Calculated properties

When the (103) facet of CaPd5P2 (space group Immm) is calculated with the study of adsorption in HSE06 (starting from r2SCAN's structures), the ΔE_H* (HSE06) is -0.54 eV, the ΔE_S* (HSE06) is -0.932 eV and the hydrogen adsorption energy minus sulfur adsorption energy with the HSE06 hybrid functional is 0.39 eV. When the (11-20) facet of wurtzite CdS (space group P6_3mc) is calculated with the study of adsorption in HSE06 (starting from r2SCAN+rVV10's structures) (remark: at this coverage), the ΔE_H* (HSE06) is 1.45 eV. When the (111) facet of Cu3AsTe4 (space group P-43m) (slab: large) is calculated with the study of adsorption in HSE06 (starting from r2SCAN's structures), the ΔE_H* (HSE06) is -0.18 eV, the energy of adsorption of CO from the Heyd–Scuseria–Ernzerhof (HSE06) functional is -0.63 eV and the difference in adsorption energy (H minus CO) at the HSE06 level is 0.45 eV. We ran the study of adsorption in HSE06 (starting from r2SCAN+rVV10's structures) on the (101) surface of AgCuGeTe3 (space group P21/m) and found that its ΔE_H* (HSE06) is 0.13 eV, its energy of adsorption of CO from the Heyd–Scuseria–Ernzerhof (HSE06) functional is -0.16 eV and its difference in adsorption energy (H minus CO) at the HSE06 level is 0.29 eV. We ran the study of adsorption in HSE06 (starting from r2SCAN's structures) on the (10-1) facet of Ca2AuSi2 (space group C2/m) and found that its ΔE_H* (HSE06) is -0.515 eV, its energy of adsorption of CO from the Heyd–Scuseria–Ernzerhof (HSE06) functional is -1.23 eV and its difference in adsorption energy (H minus CO) at the HSE06 level is 0.71 eV. We ran the study of adsorption in HSE06 (starting from r2SCAN's structures) on the (11-21) facet of TbPdIn (space group P-62m) (remark: on one of two sides that nearly tie) and found that its ΔE_H* (HSE06) is -0.60 eV, its ΔE_S* (HSE06) is -2.429 eV and its hydrogen adsorption energy minus sulfur adsorption energy with the HSE06 hybrid functional is 1.83 eV. We ran the study of adsorption in HSE06 (starting from r2SCAN's structures) on the (101) facet of Ag2HgGeTe4 (space group I-4) (remark: at this coverage) and found that its ΔE_H* (HSE06) is 0.78 eV. When the (100) facet of HfZr3O (space group Pm-3m) is calculated with the study of adsorption in HSE06 (starting from r2SCAN's structures), the ΔE_H* (HSE06) is -0.96 eV. We ran the study of adsorption in HSE06 (starting from r2SCAN's structures) on the (010) surface of Ba2Pd5Sn3 (space group Ibam) and found that its ΔE_H* (HSE06) is -0.526 eV, its energy of adsorption of CO from the Heyd–Scuseria–Ernzerhof (HSE06) functional is -1.33 eV and its difference in adsorption energy (H minus CO) at the HSE06 level is 0.81 eV. We ran the study of adsorption in HSE06 (starting from r2SCAN's structures) on the (001) facet of Ca4Au3Ga (space group Pmm2) (remark: on one of two sides that nearly tie) and found that its ΔE_H* (HSE06) is -0.257 eV and its difference in adsorption energy (H minus CO) at the HSE06 level is 0.42 eV. When the (11-21) facet of Pt2Si (space group P-62m) is calculated with the study of adsorption in HSE06 (starting from r2SCAN's structures), the ΔE_H* (HSE06) is -0.71 eV. We ran the study of adsorption in HSE06 (starting from r2SCAN's structures) on the (201) surface of Ho2Pd2Pb (space group P4/mbm) and found that its ΔE_H* (HSE06) is -0.57 eV, its ΔE_N* (HSE06) is -0.14 eV and its hydrogen adsorption energy minus nitrogen adsorption energy with the HSE06 hybrid functional is -0.436 eV. When the (100) facet of Sc2GeS (space group I4_1/amd) (slab: large) is calculated with the study of adsorption in HSE06 (starting from r2SCAN+rVV10's structures), the ΔE_H* (HSE06) is -0.07 eV. We ran the study of adsorption in HSE06 (starting from r2SCAN's structures) on the (100) facet of LiNi4Ge2 (space group P4_2/mnm) and found that its ΔE_H* (HSE06) is -0.77 eV, its energy of adsorption of CH3 from the Heyd–Scuseria–Ernzerhof (HSE06) functional is 0.34 eV and its difference in adsorption energy (H minus CH3) at the HSE06 level is -1.12 eV. We ran the study of adsorption in HSE06 (starting from r2SCAN+rVV10's structures) on the (10-1) surface of RbSb2Se4 (space group P-1) and found that its ΔE_H* (HSE06) is 0.76 eV. When the (130) facet of Ti4GaN2 (space group Cmcm) is calculated with the study of adsorption in HSE06 (starting from r2SCAN's structures), the ΔE_H* (HSE06) is -1.24 eV, the ΔE_N* (HSE06) is -2.25 eV and the hydrogen adsorption energy minus nitrogen adsorption energy with the HSE06 hybrid functional is 1.01 eV. We ran the study of adsorption in HSE06 (starting from r2SCAN's structures) on the (112) facet of KSCN (space group Pbcm) and found that its ΔE_H* (HSE06) is 1.43 eV. When the (100) facet of MoGe (space group P2_13) is calculated with the study of adsorption in HSE06 (starting from r2SCAN's structures), the ΔE_H* (HSE06) is -0.362 eV. When the (11-26) surface of Zr4O (space group R-3) is calculated with the study of adsorption in HSE06 (starting from r2SCAN's structures), the ΔE_H* (HSE06) is -1.43 eV. We ran the study of adsorption in HSE06 (starting from r2SCAN's structures) on the (110) facet of Ga2SiS (space group I-42d) and found that its ΔE_H* (HSE06) is -0.20 eV. We ran the study of adsorption in HSE06 (starting from r2SCAN's structures) on the (001) facet of Hf2TiN3 (space group I4/mmm) and found that its ΔE_H* (HSE06) is -0.225 eV. When the (010) facet of Hf3BN2 (space group Immm) is calculated with the study of adsorption in HSE06 (starting from r2SCAN's structures), the ΔE_H* (HSE06) is -0.537 eV. When the (110) surface of Ta3Si (space group P42/n) is calculated with the study of adsorption in HSE06 (starting from r2SCAN's structures), the ΔE_H* (HSE06) is -1.07 eV, the ΔE_N* (HSE06) is -1.77 eV and the hydrogen adsorption energy minus nitrogen adsorption energy with the HSE06 hybrid functional is 0.70 eV. When the (10-10) surface of Ti6Al2C (space group P-3m1) is calculated with the study of adsorption in HSE06 (starting from r2SCAN's structures), the ΔE_H* (HSE06) is -1.28 eV. We ran the study of adsorption in HSE06 (starting from r2SCAN+rVV10's structures) on the (010) facet of InSbSe3 (space group Cmc2_1) (remark: at this coverage) and found that its ΔE_H* (HSE06) is 1.29 eV. We ran the study of adsorption in HSE06 (starting from r2SCAN's structures) on the (110) facet of SrIrGa3 (space group Cmcm) and found that its ΔE_H* (HSE06) is -0.36 eV, its ΔE_S* (HSE06) is -1.646 eV and its hydrogen adsorption energy minus sulfur adsorption energy with the HSE06 hybrid functional is 1.29 eV. When the (112) facet of La2Ni4GeSb3 (space group P-4m2) is calculated with the study of adsorption in HSE06 (starting from r2SCAN's structures), the ΔE_H* (HSE06) is -0.37 eV, the energy of adsorption of CO from the Heyd–Scuseria–Ernzerhof (HSE06) functional is -1.621 eV and the difference in adsorption energy (H minus CO) at the HSE06 level is 1.26 eV. When the (0001) surface of ScHf2N3 (space group P-3m1) is calculated with the study of adsorption in HSE06 (starting from r2SCAN's structures), the ΔE_H* (HSE06) is -1.46 eV. When the (0001) surface of Nb2AlC MAX phase (space group P63/mmc) is calculated with the study of adsorption in HSE06 (starting from r2SCAN's structures), the ΔE_H* (HSE06) is -1.41 eV. We ran the study of adsorption in HSE06 (starting from r2SCAN's structures) on the (210) facet of SmRhBi (space group Pnma) and found that its ΔE_H* (HSE06) is -0.70 eV, its energy of adsorption of CO from the Heyd–Scuseria–Ernzerhof (HSE06) functional is -1.96 eV and its difference in adsorption energy (H minus CO) at the HSE06 level is 1.26 eV. We ran the study of adsorption in HSE06 (starting from r2SCAN+rVV10's structures) on the (11-20) facet of Y3Cu2Ga (space group P-3m1) and found that its ΔE_H* (HSE06) is -0.992 eV. We ran the study of adsorption in HSE06 (starting from r2SCAN's structures) on the (10-10) facet of HgTi3N2 (space group P6_3/mmc) and found that its ΔE_H* (HSE06) is -1.06 eV, its energy of adsorption of OH from the Heyd–Scuseria–Ernzerhof (HSE06) functional is -2.211 eV and its difference in adsorption energy (H minus OH) at the HSE06 level is 1.15 eV.